Computed values

HSE06 run on monoclinic ZrO2 (space group P21/c), Cl on O's site next to Sr on Zr's site, charge -2, spin 1/2, on the O site with 3 Zr at a mean 2.09 Å, about C1 symmetry, nucleus: Zr with 6 O at 2.03 to 2.30 Å and 1 Cl at 2.49 Å, with the most spin (remark: hardly checked against measurements for such a metal; much of the isotropic part may be the PAW potential's error; the isotropic part is numerically unsure by about 3 MHz; the orbital term is left out, and may be large; the isotropic part lacks core polarization) finished: zirconium-91 principal hyperfine coupling (smallest in magnitude) = 36.9 MHz, zirconium-91 principal hyperfine coupling (intermediate in magnitude) = 55.6 MHz, ⁹¹Zr principal hyperfine coupling constant of largest magnitude = 76.4 MHz